DFT results

Calculations on Pd_S in free-standing monolayer 2H-WS2 with rev-vdW-DF2 (remark: a lower bound, as the guest's own compounds aren't counted; not checked against measurements) yield a defect formation energy in the neutral charge state, W-rich limit, bulk fcc Pd as the Pd reservoir of 1.51 eV and a defect formation energy in the neutral charge state, S-rich limit, bulk fcc Pd as the Pd reservoir of 2.75 eV.
With rev-vdW-DF2, we obtain for H substitutional at the Se site of freestanding single-layer 1T-PtSe2 (remark: depends on the cell's size; a lower bound, as the guest's own compounds aren't counted; not checked against measurements) an energy of formation when neutral, platinum-rich, taking hydrogen from H2 gas of 1.37 eV and an energy of formation when neutral, selenium-rich, taking hydrogen from H2 gas of 1.81 eV.
With r2SCAN+rVV10, we obtain for Al_S in free-standing monolayer 2H-MoS2 (remark: a lower bound, as the guest's own compounds aren't counted; not checked against measurements) a defect formation energy in the neutral charge state, Mo-rich limit, bulk fcc Al as the Al reservoir of 2.35 eV and a defect formation energy in the neutral charge state, S-rich limit, bulk fcc Al as the Al reservoir of 3.74 eV.
With hybrid DFT (HSE06), we obtain for I_Se in free-standing monolayer 2H-MoSe2 (remark: a lower bound, as the guest's own compounds aren't counted; not checked against measurements) a Mo-rich formation energy for charge state q = 0, with iodine supplied from solid I of 0.88 eV and a Se-rich formation energy for charge state q = 0, with iodine supplied from solid I of 2.04 eV.
Calculations on Cr on W's site beside O on Se's site in free-standing monolayer 2H-WSe2 with rev-vdW-DF2 (remark: its spin or shape changed in this method; a lower bound, as the guest's own compounds aren't counted; not checked against measurements) yield a neutral-state formation energy ΔHf (W-rich limit, Cr in equilibrium with bcc Cr and O with O2 gas) of -2.11 eV and a neutral-state formation energy ΔHf (Se-rich limit, Cr in equilibrium with bcc Cr and O with O2 gas) of -2.85 eV.
Calculations on Al substitutional at the Sn site of freestanding single-layer 1T-SnSe2 with r2SCAN+rVV10 (remark: a carrier spreads over the cell; a lower bound, as the guest's own compounds aren't counted; not checked against measurements) yield a defect formation energy in the neutral charge state, Sn-rich limit, bulk fcc Al as the Al reservoir of -0.18 eV and a defect formation energy in the neutral charge state, Se-rich limit, bulk fcc Al as the Al reservoir of -1.30 eV.
With r2SCAN+rVV10, we obtain for Cl substitutional at the S site of freestanding single-layer 1T-SnS2 (remark: depends on the cell's size; not checked against measurements) a zero-charge formation energy from gaseous Cl2 and α-S of -0.31 eV.
Calculations on Pd on Mo's site in free-standing monolayer 2H-MoTe2 with rev-vdW-DF2 (remark: its spin or shape changed in this method; not checked against measurements) yield a formation energy in the neutral charge state with chemical potentials from fcc Pd and bcc Mo of 2.14 eV.
Calculations on CH3 on the nitrogen site in freestanding monolayer h-BN with rev-vdW-DF2 (remark: the same atoms are lower as another defect; depends on the cell's size; a lower bound, as the guest's own compounds aren't counted; not checked against measurements) yield an E_f (q = 0), B-rich, μ_C from graphite and μ_H from H2 gas of 0.91 eV and an E_f (q = 0), N-rich, μ_C from graphite and μ_H from H2 gas of 3.46 eV.
With r2SCAN+rVV10, we obtain for Ga adatom on free-standing monolayer GaSe (remark: not checked against measurements) a neutral defect formation energy relative to bulk Ga of 2.22 eV, a defect formation energy in the neutral charge state, Ga-rich limit of 2.22 eV and a defect formation energy in the neutral charge state, Se-rich limit of 3.48 eV.
Calculations on Mn substitutional at the Zr site of freestanding single-layer 1T-ZrSe2 with hybrid DFT (HSE06) (remark: a hybrid suits the metal reservoir poorly; a lower bound, as the guest's own compounds aren't counted; not checked against measurements) yield an E_form (neutral, Zr-rich, α-Mn reservoir) of 3.33 eV and an E_form (neutral, Se-rich, α-Mn reservoir) of -1.38 eV.